Calculated properties

PBEsol ΔSCF on HSE06+D3(BJ) geometries gives an O atom (bonded to 3 Hf at 1.99 to 2.12 Å; 3.9 Å from the defect's centre; 3.3 Å into the amorphous HfO2 from the interface) at an O vacancy (charge +2; 2.1 Å into the amorphous HfO2 from the interface) in a stack of HfO2 (amorphous) on WS2 (monolayer) (remark: atoms' shifts narrowly missed their lab check; one small model of the interface; includes a wider rearrangement of the stack) an O 1s CLS vs. the same atom with the defect absent of 0.96 eV, a contribution of initial-state effects to the oxygen 1s XPS shift compared with the same atom without the defect of 0.88 eV and a screening part of the defect-induced O 1s core-level shift (same atom, with vs. without the defect) of 0.08 eV.
CCSD(T)//ωB97X-D3(BJ) predicts that gaseous Si(NiPr2) (name: (diisopropylamido)silicon) (remark: not checked against measurements) has a vertical ionisation energy (VIE) of 6.21 eV and an adiabatic ionization potential of 5.90 eV.